{"compound": "indium gallium arsenide (In2GaAs3)", "space_group": "P3m1", "system": "(11-20) surface plane, 4.3 Å slab", "method": "r2SCAN+D3(BJ)", "electron affinity [eV]": 3.62}
{"compound": "MgW", "space_group": "Cmmm", "system": "(100) surface, 11.8 Å film", "method": "DFT (LDA)", "remark": "doubtful: it includes the strain energy of another functional's geometry", "surface energy [J/m2]": 2.20}
{"compound": "InGaPAs(11-20)", "space_group": "R3m", "system": "8.3 Å slab", "method": "PET-MAD-S 1.6 (machine-learned potential)", "surface energy [J/m2]": 0.67}
{"compound": "Hf2SiGeO8", "space_group": "Immm", "method": "SevenNet-l3i5 (machine-learned potential)", "shear modulus (Hill average) [GPa]": 115.6, "Young's modulus (Hill average) [GPa]": 296.1, "highest zone-centre vibration of the computed cell [cm⁻¹]": 780.3, "energy of mixing from HfSiO4 and HfGeO4 in the Cmmm structure [meV/atom]": -0.890, "Poisson's ratio (Hill average)": 0.281, "longitudinal speed of sound in a polycrystal [km/s]": 7.096}
{"compound": "NbNO", "space_group": "I41md", "system": "(100) surface, 3.9 Å film", "method": "DFT-PBEsol", "surface energy [J/m2]": 0.62}
{"compound": "tetragonal zircon bismuth vanadate(110)", "space_group": "I4_1/amd", "system": "5.2 Å slab", "method": "PBE+U", "ionization potential [eV]": 7.55}
{"compound": "ordered Hf0.6Ti0.4N", "space_group": "R-3m", "system": "Zr replacing Hf (Zr_{Hf}) (site 1 of 2), 16.7% Zr doping", "method": "DFT-PBE", "remark": "doubtful", "lattice constant c [Å]": 38.30}
{"compound": "intermetallic ScCd3", "space_group": "P6_3/mmc", "system": "neutral Sc vacancy (V_{Sc}), 24-atom supercell, Cd-rich conditions", "method": "DFT-PBE", "remark": "doubtful: it includes the strain energy of another functional's geometry", "formation energy [eV]": 0.37}
{"compound": "Ca2SbBr", "space_group": "P-6m2", "method": "PET-OMat-S (machine-learned potential)", "volume [Å³/atom]": 38.2}
{"compound": "lithium bismuthide (Li3Bi)", "space_group": "P6_3/mmc", "system": "neutral Bi vacancy (V_{Bi}), periodic cell with 24 atoms", "method": "DFT-PBEsol", "mean outward shift of the defect site's first shell of neighbours [Å]": 0.054, "largest shift of a host atom [Å]": 0.463}
{"compound": "potassium aluminum titanium oxide (KAlTi2O6)", "space_group": "Amm2", "system": "(110) surface plane, 4.3 Å slab", "method": "DFT (LDA)", "ionization potential [eV]": 6.57}
{"compound": "In2SeS", "space_group": "P3m1", "method": "PET-OMAD-S+D3(BJ) (machine-learned potential)", "formation energy [eV/atom]": -0.50}